LaHfPd6 (space group No. 225) was studied in r²SCAN, where its volume per atom equals 17.0 A^3/atom. Al3O3N (space group R-3m) was studied in r²SCAN, where its volume per atom equals 9.1 A^3/atom. GeSiS3 (space group No. 14) was studied in r²SCAN+rVV10, where its volume per atom equals 23.2 A^3/atom. Within r²SCAN, SrMg4Ga2 (space group No. 65) is found to have a volume per atom of 23.7 A^3/atom.